First-principles data

DD-PBE0 on HSE06 geometries run on HfO2 (Pca21), Ti on Hf's site, charge -2, spin 1, about C1 symmetry, nucleus: Hf with 7 O at 2.06 to 2.22 Å, 3.45 Å from the atom with the most spin (remark: hardly checked against measurements for such a metal; the electron may be partly the host's own; the isotropic part lacks core polarization) finished: isotropic ¹⁷⁷Hf hyperfine coupling a = 4.01 MHz, axial ¹⁷⁷Hf hyperfine coupling b (A∥ = a + 2b) = -0.15 MHz